[PBEsol on HSE06 geometries] monoclinic ZrO2 (P21/c), Al on Zr's site next to a vacancy of O, charge +2, spin 1/2, on the O site with 3 Zr at a mean 2.09 Å, about C1 symmetry, nucleus: Zr with 7 O at 2.04 to 2.28 Å, 4.73 Å from the atom with the most spin: ⁹¹Zr quadrupole coupling constant C_Q = -26.9 MHz, atomic spin population (Voronoi partitioning) = 0.003 electrons